At the an optimally tuned hybrid (PBE-based) level, ordered MgTe0.75Se0.25 (No. 31) shows a tuned fraction of short-range exact exchange of 43.4 % and a spread of the Wannier function used for tuning of 2.90 Å².
According to an optimally tuned hybrid (PBE-based), chalcopyrite AgAlTe2 has a tuned fraction of short-range exact exchange of 34.8 % and a spread of the Wannier function used for tuning of 3.21 Å².
According to an optimally tuned hybrid (PBE-based), ordered Ga1.75Al0.25O3 (No. 2) has a tuned fraction of short-range exact exchange of 27.4 % and a spread of the Wannier function used for tuning of 0.99 Å².
According to an optimally tuned hybrid (PBE-based), SnS2 (R-3m) has a tuned fraction of short-range exact exchange of 22.3 % and a spread of the Wannier function used for tuning of 2.37 Å².
According to an optimally tuned hybrid (PBE-based), Sr2HfO4 (P42/ncm) has a tuned fraction of short-range exact exchange of 26.5 % and a spread of the Wannier function used for tuning of 1.27 Å².
At the an optimally tuned hybrid (PBE-based) level, Cu2AlBS4 (No. 82) shows a tuned fraction of short-range exact exchange of 24.4 % and a spread of the Wannier function used for tuning of 3.82 Å².
At the an optimally tuned hybrid (PBE-based) level, TlReO4 (No. 88) shows a tuned fraction of short-range exact exchange of 56.4 % and a spread of the Wannier function used for tuning of 2.24 Å².
According to an optimally tuned hybrid (PBE-based), ordered Hg0.25Zn0.75Te (No. 121) has a tuned fraction of short-range exact exchange of 31.1 % and a spread of the Wannier function used for tuning of 4.17 Å².
According to an optimally tuned hybrid (PBE-based), β-NaFeO2-type LiInS2 has a tuned fraction of short-range exact exchange of 31.3 % and a spread of the Wannier function used for tuning of 2.12 Å².
According to an optimally tuned hybrid (PBE-based), calcite-type LuBO3 has a tuned fraction of short-range exact exchange of 33.7 % and a spread of the Wannier function used for tuning of 0.93 Å².
According to an optimally tuned hybrid (PBE-based), HgCd3Se4 (P-43m) has a tuned fraction of short-range exact exchange of 31.5 % and a spread of the Wannier function used for tuning of 3.15 Å².
At the an optimally tuned hybrid (PBE-based) level, Cu2S3 (No. 43) shows a tuned fraction of short-range exact exchange of 23.6 % and a spread of the Wannier function used for tuning of 1.96 Å².